First-principles data

fcc Rh / r2SCAN+SOC / density of states within about 0.2 eV of the Fermi energy: 1.254 states/eV per atom
rhombohedral cesium indium chloride CsInCl$_3$ (R-3) / PBEsol / direction-averaged optical dielectric constant: 4.144 / directionally averaged long-wavelength refractive index: 2.036
cubic Zr$_6$PtPd intermetallic (Pm-3) / MACE-MPA-0 (machine-learned potential) / wavenumber of the lowest-lying optical phonon at the Brillouin zone centre (negative if imaginary): 51.56 cm^-1
ε1-Cu$_3$Ge, under biaxial strain of +3% in the (010) plane / HSE06 / volume per atom: 13 Å³/atom